Computed values

Q: What does r2SCAN meta-GGA give for tetragonal Pb2ZrBa3O9 (P4/mmm) (remark: doubtful)?
A: The near-Fermi-level density of states (DOS, window half-width ≈ 0.4 eV) is 0.028 states/eV per atom.